Relaxed structures from a DFT study of Au on Al's site in GaAl7N8 (Cm)

They can include metastable forms and reference structures, such as a clean host or a free molecule. Learned potentials proposed many of the starting structures, and made any amorphous part.

A periodic cell (Al27AuGa4N32, charge +2, net moment 2 μB), relaxed in HSE06:
64
Lattice="-5.0094 -6.2314 -5.3961 5.0094 -6.2314 5.3961 -5.0098 -6.2314 5.3975" pbc="T T T"
Al -5.027 -7.854 -2.731
N -4.389 -9.35 -1.831
Al -2.513 -9.419 -1.77
N -4.489 -6.23 -1.783
Au -2.464 -6.23 -1.784
N -6.909 -12.462 0.002
N -6.963 -9.331 -0.009
Ga -5.021 -9.348 -0.001
N -1.902 -9.349 0.006
N -1.902 -3.111 0.006
N -1.93 -6.23 0.194
Al -7.538 -10.898 0.825
N -4.386 -10.932 0.909
Al -2.493 -10.915 0.896
N 0.606 -10.875 0.914
N -4.407 -7.769 0.931
N 0.613 -7.823 0.926
N 0.613 -4.637 0.926
N 0.606 -1.585 0.914
Al -2.533 -7.863 0.962
Al -2.533 -4.598 0.962
N -6.863 -14.188 2.599
N -6.863 -10.734 2.599
Al -4.936 -14.048 2.68
N -1.903 -14.014 2.702
Al -4.936 -10.875 2.68
N -1.903 -10.909 2.703
Al -0.018 -10.837 2.665
Al -5.006 -7.781 2.719
N -1.895 -7.8 2.719
Al 0.001 -7.781 2.708
N -1.896 -4.66 2.719
Al 0.001 -4.68 2.708
N -4.408 -15.58 3.601
Al -2.506 -15.573 3.6
N -4.44 -12.461 3.56
Al -2.501 -12.462 3.601
N -4.408 -9.343 3.601
Al -2.506 -9.349 3.6
N 0.62 -9.341 3.565
Al 2.496 -9.272 3.626
N -4.379 -6.23 3.565
Al -2.489 -6.23 3.592
N 0.591 -6.23 3.595
Al 2.49 -6.23 3.595
Al -5.004 -15.572 5.395
Ga -4.945 -12.462 5.432
N -1.913 -12.461 5.4
Al -5.004 -9.351 5.395
N -1.954 -9.361 5.387
Ga -0.012 -9.344 5.395
Al 0.012 -6.23 5.393
N 3.056 -6.23 5.389
Ga 4.997 -6.23 5.384
Al -0.027 -12.462 5.488
Al -2.528 -7.794 6.221
Al -2.499 -14.022 6.311
Al -2.499 -10.901 6.311
N 0.603 -10.923 6.327
N 0.624 -7.76 6.305
Al 2.516 -7.776 6.291
N -1.895 -14 8.097
N -1.895 -10.923 8.098
Al 0.003 -10.91 8.115

A periodic cell (Al27AuGa4N32, charge +1, net moment 3 μB), relaxed in HSE06:
64
Lattice="-5.0094 -6.2314 -5.3961 5.0094 -6.2314 5.3961 -5.0098 -6.2314 5.3975" pbc="T T T"
Al -5.051 -7.833 -2.72
Al -2.503 -9.399 -1.779
N -4.387 -9.343 -1.835
N -4.641 -6.23 -1.793
Au -2.526 -6.23 -1.816
N -6.912 -12.462 0.006
N -6.959 -9.331 -0.01
Ga -5.017 -9.344 -0.002
N -1.901 -9.346 0.005
N -1.901 -3.114 0.004
N -1.877 -6.23 0.196
Al -7.527 -10.894 0.85
N -4.386 -10.931 0.904
Al -2.5 -10.908 0.893
N 0.608 -10.875 0.921
N -4.4 -7.76 0.927
Al -2.517 -7.837 0.948
N 0.621 -7.83 0.93
Al -2.517 -4.623 0.948
N 0.621 -4.63 0.93
N 0.608 -1.585 0.921
N -6.829 -14.191 2.602
N -6.829 -10.732 2.602
Al -4.933 -14.038 2.69
N -1.927 -14.031 2.693
Al -4.933 -10.885 2.69
N -1.927 -10.892 2.693
Al -0.041 -10.858 2.676
Al -5.003 -7.783 2.715
N -1.893 -7.798 2.721
Al 0.005 -7.785 2.706
N -1.893 -4.663 2.721
Al 0.005 -4.675 2.706
N -4.404 -15.588 3.606
Al -2.511 -15.578 3.6
N -4.396 -12.462 3.563
Al -2.478 -12.461 3.599
N -4.404 -9.335 3.606
Al -2.511 -9.345 3.6
N 0.622 -9.349 3.562
Al 2.506 -9.292 3.617
N -4.378 -6.23 3.566
Al -2.485 -6.23 3.595
N 0.593 -6.23 3.596
Al 2.494 -6.23 3.596
Al -5.002 -15.574 5.398
Ga -4.943 -12.462 5.419
N -1.931 -12.462 5.416
N -1.95 -9.361 5.386
Al -5.002 -9.349 5.398
Ga -0.008 -9.347 5.395
Al 0.008 -6.23 5.396
N 3.06 -6.23 5.392
Ga 5.003 -6.23 5.391
Al -0.042 -12.462 5.458
Al -2.518 -7.797 6.246
Al -2.502 -14.024 6.314
Al -2.502 -10.899 6.314
N 0.609 -10.931 6.323
N 0.624 -7.76 6.3
Al 2.509 -7.784 6.289
N -1.892 -14 8.102
N -1.892 -10.923 8.102
Al 0.006 -10.909 8.111

A periodic cell (Al27AuGa4N32, net moment 2 μB), relaxed in HSE06:
64
Lattice="-5.0094 -6.2314 -5.3961 5.0094 -6.2314 5.3961 -5.0098 -6.2314 5.3975" pbc="T T T"
Al -5.035 -7.816 -2.714
Al -2.495 -9.361 -1.789
N -4.382 -9.337 -1.837
N -4.64 -6.232 -1.781
Au -2.477 -6.187 -1.745
N -6.962 -9.319 -0.029
Ga -5.019 -9.345 -0.005
N -1.899 -9.344 0.005
Ga 0.017 -6.235 0.036
N -1.902 -3.127 -0.001
N -1.896 -6.25 0.292
Al -7.521 -10.89 0.842
N -4.374 -10.936 0.892
Al -2.494 -10.907 0.89
N 0.606 -10.875 0.911
N -4.408 -7.769 0.939
N 0.625 -7.834 0.934
N 0.621 -4.631 0.932
N 0.607 -1.587 0.914
Al -2.515 -7.831 0.967
Al -2.512 -4.649 0.957
N -6.827 -10.725 2.537
N -6.832 -14.173 2.573
Al -4.956 -14.026 2.68
N -1.922 -14.026 2.682
Al -4.963 -10.89 2.672
N -1.92 -10.898 2.689
Al -0.024 -10.878 2.679
Al -5.01 -7.789 2.717
N -1.894 -7.822 2.748
Al 0.001 -7.796 2.707
Al 0.001 -4.667 2.706
N -1.894 -4.646 2.738
N -4.411 -15.578 3.601
Al -2.516 -15.565 3.593
N -4.398 -12.458 3.568
Al -2.479 -12.462 3.602
Al -2.516 -9.361 3.605
N 0.629 -9.357 3.559
N -4.41 -9.345 3.605
Al 2.52 -9.326 3.591
N -4.378 -6.23 3.56
Al -2.48 -6.232 3.586
N 0.59 -6.231 3.589
Al 2.492 -6.228 3.594
Al -5.004 -15.57 5.397
N -1.929 -12.459 5.421
Al -5.005 -9.355 5.398
N -1.952 -9.365 5.386
Ga -0.007 -9.351 5.392
N -1.9 -6.229 5.385
Al 0.007 -6.231 5.389
N 3.063 -6.232 5.386
Al -0.028 -12.466 5.451
Al -2.501 -14.023 6.313
Al -2.503 -10.9 6.319
N 0.603 -10.93 6.331
Al -2.512 -7.789 6.252
N 0.631 -7.759 6.292
Al 2.514 -7.791 6.28
N -1.897 -13.997 8.106
N -1.896 -10.915 8.11
Al 0.001 -10.904 8.111
Ga -0.003 -12.463 10.785

A periodic cell (Al27AuGa4N32, charge -1, net moment 1 μB), relaxed in HSE06:
64
Lattice="-5.0094 -6.2314 -5.3961 5.0094 -6.2314 5.3961 -5.0098 -6.2314 5.3975" pbc="T T T"
Al -5.024 -7.809 -2.7
Al -2.48 -9.355 -1.809
N -4.383 -9.346 -1.835
N -4.685 -6.229 -1.765
Au -2.534 -6.21 -1.789
Al -2.481 -3.104 -1.809
Ga -10.011 -12.462 0.002
N -6.962 -9.315 -0.034
Ga -5.02 -9.346 -0.004
N -1.896 -9.347 0.004
Ga 0.006 -6.232 0.015
N -1.896 -3.115 0.004
N -1.897 -6.235 0.281
Al -7.504 -10.886 0.877
N -4.37 -10.936 0.892
Al -2.492 -10.903 0.889
N 0.612 -10.873 0.921
N -4.411 -7.767 0.941
Al -2.514 -7.818 0.941
N 0.622 -7.83 0.931
Al -2.514 -4.647 0.938
N 0.621 -4.632 0.931
N 0.613 -1.588 0.921
N -6.803 -14.259 2.546
N -6.802 -10.657 2.538
Al -4.987 -14.04 2.679
N -1.919 -14.029 2.682
Al -4.983 -10.884 2.677
N -1.92 -10.894 2.682
Al -0.017 -10.882 2.697
Al -5.017 -7.79 2.72
N -1.897 -7.815 2.734
Al -0.002 -7.794 2.704
Al -0.002 -4.667 2.704
N -1.896 -4.647 2.732
N -4.4 -15.586 3.61
Al -2.514 -15.565 3.591
N -4.39 -12.461 3.559
Al -2.471 -12.462 3.602
Al -2.514 -9.358 3.594
N -4.401 -9.338 3.61
N 0.626 -9.345 3.561
N -4.377 -6.231 3.564
Al -2.479 -6.231 3.589
N 0.584 -6.23 3.592
Al 2.49 -6.23 3.599
Al -5.001 -15.573 5.4
N -1.938 -12.462 5.43
Al -0.034 -12.462 5.45
Al -5 -9.351 5.4
N -1.953 -9.376 5.366
Ga -0.011 -9.347 5.394
N -1.899 -6.23 5.39
Al 0.005 -6.231 5.395
N 3.07 -6.231 5.392
Al -2.501 -14.024 6.322
Al -2.502 -10.9 6.323
N 0.599 -10.926 6.337
Al -2.492 -7.805 6.279
N 0.639 -7.757 6.289
Al 2.517 -7.789 6.285
N -1.902 -13.983 8.116
N -1.902 -10.94 8.117
Al -0.007 -10.902 8.116

A periodic cell (Al27AuGa4N32, charge -2), relaxed in HSE06:
64
Lattice="-5.0094 -6.2314 -5.3961 5.0094 -6.2314 5.3961 -5.0098 -6.2314 5.3975" pbc="T T T"
Al -5.03 -7.806 -2.701
Au -2.695 -6.295 -1.884
Al -7.519 -9.354 -1.804
N -4.382 -9.356 -1.841
Al -2.474 -9.342 -1.813
N -4.899 -6.228 -1.78
Al -2.473 -3.136 -1.813
Ga -5.015 -9.351 -0.005
N -1.891 -9.35 -0.004
N -6.956 -9.332 -0.027
N -1.892 -3.127 -0.004
N -1.839 -6.235 0.252
Al -7.494 -10.907 0.911
N -4.369 -10.946 0.882
Al -2.496 -10.9 0.881
N 0.616 -10.877 0.915
N -4.399 -7.769 0.936
Al -2.49 -7.789 0.908
N 0.632 -7.847 0.93
Al -2.49 -4.683 0.913
N 0.632 -4.629 0.93
N 0.614 -1.6 0.913
N -6.748 -14.284 2.539
N -6.769 -10.68 2.558
N -1.934 -14.075 2.66
Al -4.949 -14.031 2.688
Al -4.965 -10.911 2.689
N -1.938 -10.862 2.658
Al -0.029 -10.891 2.691
Al -5.011 -7.802 2.714
N -1.894 -7.815 2.726
Al -0.001 -7.801 2.694
N -1.893 -4.66 2.728
Al 0 -4.675 2.694
N -4.388 -15.602 3.612
N -4.315 -12.469 3.555
Al -2.364 -12.469 3.598
Al -2.515 -9.353 3.588
N 0.629 -9.351 3.554
N -4.394 -9.339 3.611
N -4.375 -6.238 3.56
Al -2.475 -6.238 3.584
N 0.591 -6.238 3.585
Al 2.497 -6.239 3.597
Al -4.996 -15.58 5.395
Ga -4.987 -12.469 5.385
Al -0.037 -12.467 5.436
Al -4.998 -9.36 5.395
N -1.948 -9.378 5.363
Ga -0.006 -9.356 5.39
Ga -4.995 -6.237 5.4
N -1.895 -6.239 5.384
Al 0.007 -6.238 5.389
N 3.075 -6.237 5.392
N -1.947 -12.469 5.468
Al -2.5 -14.037 6.327
Al -2.501 -10.902 6.327
N 0.611 -10.936 6.333
Al -2.487 -7.803 6.3
N 0.645 -7.762 6.276
Al 2.518 -7.807 6.277
N -1.896 -13.998 8.122
N -1.897 -10.944 8.123
Al -0.001 -10.906 8.111

A periodic cell (Al27AuGa4N32, charge +4), relaxed in HSE06 with forces of up to 0.21 eV/Å left:
64
Lattice="-5.0094 -6.2314 -5.3961 5.0094 -6.2314 5.3961 -5.0098 -6.2314 5.3975" pbc="T T T"
Al -5.158 -7.882 -2.767
Au -2.946 -6.035 -2.287
N -4.424 -9.358 -1.879
Al -2.489 -3.127 -1.867
Al -7.511 -9.431 -1.793
N -4.937 -6.311 -1.821
Al -2.645 -9.645 -1.621
N -1.828 -6.788 -0.827
N -6.946 -9.327 -0.058
N -1.912 -3.171 -0.069
Ga -5.039 -9.364 -0.013
N -1.903 -9.402 0.019
N -1.893 -6.269 0.2
Al -7.498 -10.876 0.807
N -4.374 -10.946 0.844
Al -2.517 -10.99 0.891
N 0.616 -10.882 0.893
N 0.63 -7.863 0.911
N -4.41 -7.767 0.906
N 0.621 -4.622 0.908
N 0.547 -1.603 0.886
Al -2.591 -4.516 0.98
Al -2.614 -8.097 1.096
N -6.754 -10.754 2.515
N -2.1 -14.098 2.609
Al -4.912 -10.897 2.644
N -1.946 -10.843 2.65
Al -0.098 -10.841 2.637
Al -4.298 -14.015 2.654
Al -5.022 -7.792 2.714
N -1.889 -7.823 2.734
Al 0.015 -7.801 2.685
N -1.903 -4.691 2.67
Al -0.019 -4.721 2.657
N -4.254 -12.419 3.516
N 0.621 -9.371 3.53
N -4.386 -6.231 3.532
Al -2.505 -6.235 3.533
N -4.416 -15.595 3.576
Al -2.279 -12.431 3.556
Al -2.525 -9.369 3.613
N -4.394 -9.337 3.583
Al 2.486 -6.273 3.55
N 0.595 -6.24 3.553
Al -5.032 -9.392 5.338
Ga -0.007 -9.349 5.349
N -1.906 -6.212 5.332
Al 0.003 -6.236 5.35
N 3.066 -6.245 5.336
Al -4.997 -15.582 5.367
Ga -4.377 -12.475 5.375
Al -0.105 -12.487 5.437
N -1.949 -9.321 5.417
N -2.032 -12.455 5.451
Al -2.661 -7.738 5.964
Al 2.521 -7.812 6.137
N 0.619 -7.769 6.232
Al -2.477 -14.09 6.335
N 0.583 -10.955 6.282
Al -2.49 -10.837 6.345
N -1.889 -14.024 8.091
N -1.897 -10.897 8.106
Al -0.005 -10.911 8.089
Ga -0.022 -12.433 10.744

A periodic cell (Al27AuGa4N32, charge -4), relaxed in HSE06:
64
Lattice="-5.0094 -6.2314 -5.3961 5.0094 -6.2314 5.3961 -5.0098 -6.2314 5.3975" pbc="T T T"
Al -4.858 -7.717 -2.655
Au -2.585 -6.521 -2.001
Al -2.477 -9.208 -1.855
Al -7.447 -9.36 -1.775
N -4.413 -9.386 -1.832
Al -2.499 -3.153 -1.788
N -1.915 -12.458 -0.002
N -6.947 -9.344 0.028
Ga -5.015 -9.336 -0.002
N -1.877 -9.33 -0.025
N -1.888 -3.139 -0.003
N -1.85 -6.194 0.195
Al -2.508 -10.881 0.837
Al -2.499 -7.755 0.85
N -4.383 -10.937 0.875
N 0.614 -10.874 0.949
N -4.412 -7.742 0.933
Al -2.503 -4.67 0.928
N 0.608 -4.624 0.926
N 0.586 -1.606 0.874
Al -7.497 -10.944 0.963
N 0.606 -7.842 0.952
N -6.35 -14.845 2.221
N -1.986 -10.797 2.591
N -6.78 -10.722 2.618
Al -4.801 -14.07 2.667
N -1.901 -14.104 2.662
Al -4.96 -10.923 2.691
Al -0.081 -10.857 2.712
Al -5.033 -7.766 2.715
N -1.928 -7.783 2.688
Al -0.034 -7.808 2.712
N -1.884 -4.676 2.729
Al 0.002 -4.682 2.693
Al -2.561 -9.327 3.539
N -4.407 -6.184 3.539
N -4.269 -12.468 3.553
Al -2.205 -12.451 3.609
N -4.433 -9.322 3.58
N 0.603 -9.343 3.588
N 0.565 -6.254 3.587
Al 2.468 -6.269 3.62
Al -2.509 -6.226 3.587
N -4.284 -15.609 3.693
N -0.204 -12.381 3.669
N -2.025 -9.389 5.278
Al -4.984 -15.58 5.41
Ga -4.979 -12.464 5.366
Al -4.999 -9.357 5.381
Ga -4.983 -6.224 5.389
N -1.892 -6.242 5.382
Al 0.006 -6.236 5.386
Al -0.093 -12.428 5.47
Ga -0.098 -9.302 5.487
N -2.003 -12.469 5.558
N 0.744 -7.712 6.23
N 0.6 -10.911 6.347
Al 2.59 -7.803 6.288
Al -2.526 -14.042 6.36
Al -2.521 -10.866 6.358
Al -2.485 -7.774 6.432
N -1.917 -14.028 8.149
Al -0.107 -10.76 8.1
N -1.983 -11 8.17

A periodic cell (Al27AuGa4N32, charge -3, net moment 1 μB), relaxed in HSE06:
64
Lattice="-5.0094 -6.2314 -5.3961 5.0094 -6.2314 5.3961 -5.0098 -6.2314 5.3975" pbc="T T T"
Ga -5.007 -6.23 -5.387
Al -5.016 -7.777 -2.68
Au -2.689 -6.228 -1.943
N -4.401 -9.355 -1.832
Al -2.492 -9.312 -1.806
Al -2.492 -3.149 -1.806
N -1.944 -12.462 0
N -6.979 -9.328 -0.025
Ga -5.041 -9.347 0.006
N -1.905 -9.33 -0.007
Al -0.004 -9.34 0
N -1.905 -3.13 -0.008
Al -0.004 -3.121 0
N -1.841 -6.23 0.235
Al -7.515 -10.92 0.939
N -4.366 -10.942 0.868
Al -2.498 -10.883 0.878
N 0.592 -10.864 0.912
Al -2.508 -7.774 0.901
N 0.607 -7.846 0.939
Al -2.508 -4.687 0.901
N 0.607 -4.615 0.939
N 0.592 -1.596 0.912
N -4.42 -7.764 0.951
N -6.703 -14.324 2.524
N -6.701 -10.597 2.522
N -1.958 -14.117 2.634
N -1.958 -10.807 2.634
Al -4.921 -14.023 2.689
Al -4.92 -10.899 2.689
Al -0.005 -10.915 2.717
Al -5.037 -7.804 2.727
N -1.913 -7.794 2.724
Al -0.024 -7.794 2.697
N -1.914 -4.666 2.724
Al -0.024 -4.667 2.697
N -4.392 -15.601 3.626
Al -2.52 -15.588 3.591
N -4.281 -12.462 3.558
Al -2.245 -12.462 3.612
N -4.391 -9.322 3.626
Al -2.519 -9.335 3.592
N 0.609 -9.336 3.564
N -4.396 -6.23 3.563
Al -2.497 -6.23 3.587
N 0.574 -6.23 3.584
Al 2.478 -6.23 3.606
N -0.227 -12.462 3.659
Ga -4.981 -12.462 5.375
N -1.97 -9.364 5.372
Ga -0.031 -9.345 5.402
N -1.904 -6.23 5.379
Al -0.004 -6.23 5.387
Al -0.081 -12.462 5.462
N -2.001 -12.462 5.554
N 0.59 -10.928 6.347
Al -2.506 -7.772 6.335
Al 2.511 -7.809 6.274
N 0.642 -7.75 6.264
Al -2.527 -14.041 6.353
Al -2.527 -10.882 6.353
N -1.921 -13.993 8.148
N -1.921 -10.93 8.148
Al -0.028 -10.889 8.123

A periodic cell (Al27AuGa4N32, charge +3, net moment 1 μB), relaxed in HSE06:
64
Lattice="-5.0094 -6.2314 -5.3961 5.0094 -6.2314 5.3961 -5.0098 -6.2314 5.3975" pbc="T T T"
Al -5.038 -7.86 -2.743
Al -2.532 -9.417 -1.756
N -4.396 -9.344 -1.834
N -4.47 -6.228 -1.784
Au -2.444 -6.227 -1.779
N -6.969 -9.337 -0.003
Ga -5.028 -9.346 -0.003
N -1.909 -9.343 0.004
N -1.908 -3.115 0.003
N -1.933 -6.231 0.178
Al -7.56 -10.908 0.795
N -4.396 -10.93 0.904
Al -2.5 -10.915 0.891
N 0.594 -10.875 0.907
N -4.413 -7.77 0.931
N 0.606 -7.823 0.925
N 0.606 -4.634 0.924
N 0.594 -1.582 0.907
Al -2.547 -7.875 0.973
Al -2.547 -4.584 0.973
N -6.877 -14.102 2.608
N -6.877 -10.816 2.604
Al -4.906 -14.034 2.678
N -1.908 -14.012 2.699
Al -4.907 -10.886 2.677
N -1.908 -10.908 2.7
Al -0.029 -10.828 2.653
Al -5.007 -7.783 2.717
N -1.9 -7.799 2.718
Al -0.003 -7.779 2.706
N -1.9 -4.658 2.717
Al -0.003 -4.679 2.706
N -4.418 -15.573 3.596
Al -2.511 -15.571 3.6
N -4.431 -12.46 3.569
Al -2.495 -12.461 3.604
N -4.418 -9.348 3.596
Al -2.511 -9.349 3.6
N 0.614 -9.345 3.563
Al 2.477 -9.271 3.639
N -4.39 -6.228 3.56
Al -2.499 -6.229 3.581
N 0.587 -6.229 3.591
Al 2.478 -6.229 3.597
Al -5.011 -15.568 5.391
Ga -4.931 -12.461 5.438
N -1.912 -12.46 5.402
Al -5.011 -9.352 5.39
N -1.96 -9.351 5.394
Ga -0.018 -9.343 5.394
N -1.905 -6.228 5.384
Al 0.005 -6.229 5.385
N 3.046 -6.229 5.384
Ga 4.984 -6.229 5.375
Al -0.029 -12.46 5.5
Al -2.55 -7.779 6.192
Al -2.507 -14.025 6.305
Al -2.507 -10.895 6.306
N 0.597 -10.919 6.327
N 0.614 -7.759 6.301
Al 2.51 -7.774 6.286
N -1.898 -14.015 8.091
N -1.898 -10.904 8.092
Al 0.002 -10.906 8.113

A periodic cell (Al27AuGa4N32, charge +4), relaxed in DD-RSH-CAM with forces of up to 0.38 eV/Å left:
64
Lattice="-5.0094 -6.2314 -5.3961 5.0094 -6.2314 5.3961 -5.0098 -6.2314 5.3975" pbc="T T T"
Al -5.158 -7.887 -2.771
Au -2.961 -6.066 -2.28
N -4.437 -9.365 -1.885
Al -2.49 -3.144 -1.868
Al -7.516 -9.427 -1.778
N -4.98 -6.314 -1.817
Al -2.666 -9.663 -1.624
N -1.754 -6.763 -0.73
N -1.908 -3.169 -0.067
Ga -5.053 -9.374 -0.016
N -1.916 -9.393 0.003
N -6.955 -9.338 -0.047
N -1.869 -6.216 0.241
Al -7.512 -10.889 0.82
N -4.37 -10.947 0.843
Al -2.513 -10.992 0.89
N 0.604 -10.866 0.872
N 0.634 -7.858 0.902
N -4.424 -7.772 0.908
N 0.627 -4.621 0.905
N 0.543 -1.606 0.884
Al -2.614 -4.467 1.01
Al -2.65 -8.136 1.107
N -6.76 -10.769 2.519
N -2.105 -14.108 2.601
Al -4.271 -14.008 2.649
Al -4.916 -10.906 2.642
N -1.931 -10.833 2.64
Al -0.078 -10.845 2.625
Al -0.024 -4.727 2.648
Al -5.029 -7.791 2.721
N -1.895 -7.82 2.718
Al 0.013 -7.807 2.672
N -1.906 -4.68 2.677
N -4.229 -12.415 3.499
Al -2.238 -12.428 3.545
N 0.624 -9.372 3.522
Al 2.478 -6.284 3.549
N -4.389 -6.23 3.527
Al -2.51 -6.233 3.522
N 0.586 -6.245 3.548
N -4.416 -15.589 3.571
Al -2.522 -9.373 3.611
N -4.392 -9.339 3.573
Al -5.026 -9.396 5.331
Ga -0.005 -9.341 5.34
N -1.911 -6.214 5.321
Al 0.001 -6.235 5.348
N 3.066 -6.241 5.329
Al -5.002 -15.572 5.36
Ga -4.303 -12.471 5.36
Al -0.111 -12.49 5.442
N -1.948 -9.317 5.415
N -2.044 -12.453 5.462
Al -2.665 -7.734 5.963
Al 2.525 -7.803 6.128
N 0.629 -7.765 6.227
Al -2.479 -14.105 6.344
N 0.574 -10.956 6.283
Al -2.488 -10.822 6.354
N -1.892 -14.034 8.097
N -1.898 -10.905 8.11
Al -0.008 -10.908 8.095
Ga -0.022 -12.429 10.741

A periodic cell (Al27AuGa4N32, charge +3, net moment 1 μB), relaxed in DD-RSH-CAM:
64
Lattice="-5.0094 -6.2314 -5.3961 5.0094 -6.2314 5.3961 -5.0098 -6.2314 5.3975" pbc="T T T"
Al -5.038 -7.867 -2.751
Al -2.541 -9.422 -1.75
N -4.398 -9.347 -1.835
N -4.471 -6.228 -1.8
Au -2.438 -6.226 -1.792
N -6.971 -9.342 -0.001
Ga -5.029 -9.347 -0.001
N -1.912 -9.343 0.005
N -1.911 -3.116 0.004
N -1.911 -6.23 0.221
Al -7.569 -10.91 0.789
N -4.394 -10.934 0.906
Al -2.502 -10.918 0.889
N 0.59 -10.87 0.902
N -4.413 -7.769 0.932
N 0.615 -7.827 0.928
N 0.615 -4.63 0.927
N 0.591 -1.587 0.902
Al -2.549 -7.875 0.975
Al -2.549 -4.583 0.975
N -6.879 -14.112 2.601
N -6.879 -10.806 2.598
Al -0.029 -10.821 2.645
Al -4.899 -14.034 2.677
N -1.906 -14.014 2.698
Al -4.9 -10.886 2.676
N -1.907 -10.907 2.699
Al -5.008 -7.784 2.719
N -1.902 -7.802 2.717
Al -0.005 -7.777 2.703
N -1.901 -4.655 2.717
Al -0.005 -4.68 2.703
N -4.416 -15.57 3.595
Al -2.51 -15.571 3.603
N -4.433 -12.46 3.567
Al -2.487 -12.461 3.603
N -4.416 -9.35 3.594
Al -2.51 -9.349 3.603
N 0.611 -9.342 3.561
Al 2.469 -9.265 3.645
N -4.39 -6.228 3.556
Al -2.5 -6.229 3.574
N 0.585 -6.229 3.591
Al 2.476 -6.229 3.596
Al -5.012 -15.564 5.388
Ga -4.92 -12.461 5.445
N -1.91 -12.46 5.407
Al -5.012 -9.357 5.388
N -1.962 -9.346 5.396
Ga -0.02 -9.341 5.395
N -1.912 -6.228 5.379
Al 0.002 -6.229 5.387
N 3.042 -6.229 5.382
Ga 4.981 -6.229 5.374
Al -0.025 -12.46 5.503
Al -2.558 -7.778 6.186
Al -2.504 -14.032 6.309
Al -2.503 -10.888 6.31
N 0.597 -10.92 6.329
N 0.615 -7.755 6.303
Al 2.508 -7.772 6.285
N -1.898 -14.019 8.096
N -1.898 -10.9 8.096
Al 0.001 -10.904 8.115

A periodic cell (Al27AuGa4N32, charge +2, net moment 2 μB), relaxed in DD-RSH-CAM with forces of up to 0.10 eV/Å left:
64
Lattice="-5.0094 -6.2314 -5.3961 5.0094 -6.2314 5.3961 -5.0098 -6.2314 5.3975" pbc="T T T"
Al -5.028 -7.86 -2.734
N -4.39 -9.352 -1.833
Al -2.516 -9.424 -1.769
N -4.492 -6.23 -1.783
Au -2.47 -6.23 -1.779
N -6.911 -12.462 0.001
N -6.964 -9.332 -0.01
Ga -5.021 -9.349 0
N -1.904 -9.349 0.006
N -1.903 -3.112 0.006
N -1.923 -6.23 0.223
Al -7.542 -10.896 0.819
N -4.382 -10.934 0.909
Al -2.493 -10.917 0.894
N 0.605 -10.872 0.913
N -4.408 -7.768 0.934
N 0.617 -7.826 0.928
N 0.616 -4.635 0.928
N 0.604 -1.588 0.913
Al -2.537 -7.865 0.965
Al -2.537 -4.596 0.965
N -6.855 -14.216 2.583
N -6.855 -10.707 2.583
Al -4.931 -14.05 2.678
N -1.902 -14.015 2.701
Al -4.931 -10.873 2.677
N -1.902 -10.908 2.702
Al -0.018 -10.832 2.662
Al -5.007 -7.782 2.72
N -1.896 -7.801 2.719
Al 0.001 -7.781 2.707
N -1.896 -4.659 2.719
Al 0 -4.68 2.707
N -4.405 -15.58 3.601
Al -2.506 -15.573 3.602
N -4.445 -12.461 3.558
Al -2.498 -12.462 3.601
N -4.405 -9.344 3.601
Al -2.506 -9.35 3.602
N 0.62 -9.34 3.564
Al 2.493 -9.267 3.627
N -4.379 -6.23 3.563
Al -2.489 -6.23 3.589
N 0.589 -6.23 3.595
Al 2.489 -6.231 3.595
Al -5.004 -15.57 5.394
Ga -4.939 -12.462 5.435
N -1.914 -12.461 5.403
Al -5.004 -9.353 5.394
N -1.955 -9.36 5.386
Ga -0.011 -9.343 5.396
Al 0.012 -6.23 5.394
N 3.055 -6.23 5.387
Ga 4.997 -6.23 5.384
Al -0.028 -12.462 5.494
Al -2.533 -7.796 6.215
Al -2.499 -14.026 6.313
Al -2.499 -10.897 6.313
N 0.601 -10.924 6.33
N 0.627 -7.758 6.306
Al 2.516 -7.774 6.29
N -1.895 -13.999 8.099
N -1.895 -10.924 8.1
Al 0.002 -10.91 8.117

A periodic cell (Al27AuGa4N32, charge +1, net moment 3 μB), relaxed in DD-RSH-CAM:
64
Lattice="-5.0094 -6.2314 -5.3961 5.0094 -6.2314 5.3961 -5.0098 -6.2314 5.3975" pbc="T T T"
Al -5.052 -7.835 -2.721
Al -2.504 -9.403 -1.78
N -4.386 -9.343 -1.837
N -4.658 -6.23 -1.793
Au -2.528 -6.23 -1.814
N -6.914 -12.462 0.006
N -6.96 -9.33 -0.011
Ga -5.016 -9.344 -0.002
N -1.902 -9.346 0.004
N -1.902 -3.114 0.004
N -1.871 -6.23 0.223
Al -7.529 -10.892 0.846
N -4.384 -10.933 0.904
Al -2.501 -10.909 0.892
N 0.608 -10.873 0.922
N -4.401 -7.759 0.929
N 0.622 -7.832 0.932
N 0.622 -4.628 0.932
N 0.608 -1.587 0.922
Al -2.519 -7.84 0.953
Al -2.519 -4.62 0.953
N -6.822 -14.21 2.59
N -6.822 -10.713 2.59
Al -4.93 -14.039 2.687
N -1.928 -14.032 2.691
Al -4.93 -10.885 2.687
N -1.928 -10.891 2.691
Al -0.043 -10.857 2.675
Al -5.003 -7.782 2.715
N -1.893 -7.799 2.723
Al 0.004 -7.786 2.705
N -1.893 -4.661 2.723
Al 0.004 -4.674 2.705
N -4.404 -15.587 3.606
Al -2.512 -15.578 3.601
N -4.396 -12.462 3.56
Al -2.478 -12.461 3.598
N -4.404 -9.336 3.606
Al -2.512 -9.345 3.601
N 0.623 -9.349 3.56
Al 2.505 -9.289 3.617
N -4.377 -6.23 3.564
Al -2.485 -6.23 3.593
N 0.592 -6.23 3.596
Al 2.493 -6.23 3.596
Al -5.002 -15.573 5.399
Ga -4.937 -12.462 5.42
N -1.934 -12.462 5.417
N -1.951 -9.362 5.385
Al -5.002 -9.35 5.399
Ga -0.006 -9.347 5.394
Al 0.008 -6.23 5.396
N 3.059 -6.23 5.391
Ga 5.005 -6.23 5.391
Al -0.044 -12.462 5.461
Al -2.519 -7.8 6.242
Al -2.503 -14.025 6.315
Al -2.503 -10.898 6.315
N 0.609 -10.933 6.325
N 0.626 -7.758 6.3
Al 2.509 -7.782 6.288
N -1.892 -13.999 8.103
N -1.892 -10.924 8.103
Al 0.006 -10.91 8.111
